Calculated properties

P at the Σ9 (114)[1-10] symmetric tilt grain boundary in bcc Mo, one solute atom per 0.84 nm² by r2SCAN meta-GGA (remark: only its sign was checked against measurements) => solute-induced change in the work of separation per solute atom in the Rice-Wang model, lowest-energy site on either fracture surface (negative = embrittling) -1.06 eV, solute-induced change in work of separation, with the solute at its most stable site on either fracture surface -0.20 J/m^2
Mg-doped Σ3 (112)[1-10] symmetric tilt grain boundary of fcc Cu, one solute atom per 0.63 nm² by RPBE (remark: only its sign in r2SCAN was checked against measurements) => Rice-Wang change in work of separation per solute atom, solute left in its as-cleaved position (negative if embrittling) 0.01 eV